DFT results

r²SCAN+rVV10 gives Ba4AgPd2O6Br2 (I4/mmm, #139) a bulk modulus of 71 GPa.
r2SCAN gives zirconium molybdenum nitride (ZrMo3N6) (P6_3/mcm, #193) a bulk modulus of 300 GPa.
r²SCAN+D4 gives MoTeSe (P-3m1, #164) a bulk modulus of 42 GPa.
r2SCAN predicts that lithium tungsten nitride (Li13W15N28) (C2/m, #12) has a bulk modulus of 201 GPa.